Simulation summary

Crystal & Space group & System & Functional & Remark & Result \\
\hline
α-cristobalite SiO$_2$(101) with 4.9 single Si-OH groups per nm² & - & etch step (*O)2SiF2 + CF2(g) → (*O)SiF2-CF2-*O (CF2 inserting into the Si-O back bond; once the site has reacted with 1 HF), in-plane supercell area: 1.63 nm2 & HSE06-D3(BJ)//r2SCAN+rVV10 & not checked against measurements & adsorption energy before reaction (negative if bound) -0.38 eV; reaction energy (from the separated reactants to the product) -0.97 eV \\
single Nb atom on suspended 1H-MoS$_2$ monolayer with a 21.8° 5-7 tilt grain boundary having S-S bonds & - & as-landed position, N$_{sheet}$ = 120 with PBC & HSE06+rVV10 on r2SCAN+rVV10 geometries & the cell has a second, opposite boundary & highest filled level relative to the vacuum (on the atom's side) -6.00 eV; lowest empty level relative to the vacuum (on the atom's side) -5.45 eV \\
clean CoSi$_2$(111) surface with Si–Co–Si trilayer termination & - & surface Co atom (bonded to 7 Si, and to N of the adsorbate; 0.5 Å below the adsorbate-free surface's top heavy atom) beside intact adsorbed NH2, adsorbed at an areal density of 0.91/nm² & RPBE ΔSCF on r2SCAN+rVV10 geometries & its lab check passed, but had no case like this & core-level Co 2p3/2 binding-energy shift (relative to the substrate's own line) -0.21 eV \\
gaseous TeO2(OH)2⁻ & - & doublet, anion of: dihydroxodioxotellurium & ωB97X-D3(BJ) & - & highest Hirshfeld spin population on one lone O on the central Te 0.36; lowest Hirshfeld spin population on one hydroxo ligand -0.01; highest Hirshfeld spin population on one hydroxo ligand 0.18 \\
AlH$_3$ adsorbed on the Al/Ir-terminated IrAl(110) surface & - & - & rev-vdW-DF2 & a bond is so stretched that an adsorbate may be little more than its pieces & zero-point energy change on adsorption 0.08 eV; net Bader charge on the adsorbate 0.91 e; work function change on adsorption (one adsorbate per 1.02 nm²) -0.30 eV; highest harmonic wavenumber of the adsorbate 1946 cm-1 \\
the reaction TiNCl2* → TiCl2* + N* on N/Ti-terminated TiN(100) & - & - & harmonic transition-state theory on optB88-vdW//rev-vdW-DF2 & the same calculation in rev-vdW-DF2 missed its lab check on barriers & log10 of the forward rate constant in s⁻¹ (200 °C) -18.2; log10 of the forward rate constant in s⁻¹ (300 °C) -12.7; log10 of the forward rate constant in s⁻¹ (400 °C) -8.9; log10 of the backward rate constant in s⁻¹ (300 °C, per site at unit coverages) 11.2 \\
cubic GaAs & - & vacant Ga site (Va$_{Ga}$), total spin moment of 2 μB in the -1 charge state and 1 μB in the -2 charge state & DD-r2SCAN & such values missed their lab check & effective phonon energy (charge -1, along the -1/-2 configuration coordinate) 9 meV; relaxation energy (charge -2, from the geometry of charge -1) 0.17 eV; Huang Rhys factor (charge -2, from the geometry of charge -1) 13; effective phonon energy (charge -2, along the -1/-2 configuration coordinate) 13 meV; emission width at 0 K (electron capture at charge -1) 0.12 eV \\
reaction cyclo[C(CH3)(SiH)CHCHCHCH]* → (MeCp)* + SiH* on Sc/Si-terminated ScSi(010) (axes c < a < b) & - & - & RPBE//rev-vdW-DF2 & not checked against measurements; the program warned about an electronic state & reaction energy (each species adsorbed separately) -1.62 eV \\
InP & F-43m & in uniaxial strain normal to (100), lateral lattice held & RPBE & not checked against measurements & ideal strength in uniaxial strain (first peak of the true stress) 15.2 GPa; engineering tensile strain at the peak stress 36 % \\
V_N near the interfaces of Si$_3$N$_4$ on polar-terminated Al$_{0.25}$Ga$_{0.75}$N & - & interface 2 between Al$_{0.25}$Ga$_{0.75}$N (N face, (000$\bar{1}$)) and amorphous Si$_3$N$_4$, 3.7 Å into the Si$_3$N$_4$, 3 Si nearest neighbours & TASK & one site in one model; a metastable level in HSE06; includes a wider rearrangement of the stack; the defect moves or rebonds away from this site; not converged with the cell's size; the same calculation in HSE06 missed its lab check & transition level above valence band of Al0.25Ga0.75N (+3/+2) 2.08 eV \\
anatase TiO2 & I41/amd & Ni on Ti's site & r2SCAN with HSE06 band edges & less sure for a partly filled d or f shell; the host's gap is unsure; this method missed its lab check & transition level above valence band (+3/+2) 0.54 eV; transition level below conduction band (+3/+2) 3.09 eV; transition level above valence band (+2/0) 0.93 eV; transition level below conduction band (+2/0) 2.71 eV; transition level above valence band (0/-1) 1.62 eV; transition level below conduction band (0/-1) 2.02 eV \\
HfO$_2$ (polar orthorhombic Pca2₁) doped with Mg on 3.12% of the cation sublattice and charge-balanced by vacancies on 1.56% of O sites & - & (001) film, 0% biaxial strain, one Hf$_{31}$MgO$_{63}$ SQS, lowest-barrier unconstrained switching path found, 32 f.u. & HSE06 on r2SCAN+rVV10 geometries & not checked against measurements; the path passes a structure below both polar states & switching barrier 35.4 meV per formula unit \\
a-In–Ga–Zn–O with cation ratio In:Ga:Zn = 10:1:1 & - & In atom (bonded to 5 O; 2.88 Å from the defect) at interstitial H (charge +1; as a hydroxyl; nearest metals In at 2.5 Å, In at 2.6 Å, In at 2.7 Å, In at 2.9 Å and In at 3.1 Å) & LAK on r2SCAN geometries & such values missed their lab check, which had only other elements; a learned potential made the glass; includes a lasting rearrangement of the glass; the sign means little, as η is near 1 & quadrupole coupling C_Q of ¹¹⁵In 131 MHz \\
a-Si$_3$N$_4$ with 4.3 NH$_2$/nm² and 4.3 NH/nm² & - & reaction N-H* + AlHMe2 → N-AlHMe* + CH4 (AlHMe2 = hydridodimethylaluminium), 1.16 nm² periodic slab model & r2SCAN+rVV10 & not checked against measurements; its edge-sharing tetrahedra may be unusually reactive; one patch of a glass that a learned potential made; the slab has a lower form & reaction energy (from the separated reactants to the adsorbed products) -2.17 eV; reaction energy (from the separated reactants to the separated products) -1.98 eV; desorption energy of the gaseous product 0.19 eV \\
fragmentation of an isolated SeO$_2$(OH)$_2$ molecule into SeO$_2$(OH)⁻ and OH upon electron attachment & - & - & B2GP-PLYP-D3(BJ)//ωB97X-D3(BJ) & not checked against measurements & thermochemical threshold energy at 0 K -1.16 eV \\
Y substituting for Al at the (01-12) twin boundary in corundum Al2O3 & - & substituting on the most open Al site, charge 0, one solute atom per 0.98 nm² & r2SCAN & not checked against measurements & segregation energy from a substitutional site in bulk Al2O3 (negative if bound) -1.25 eV \\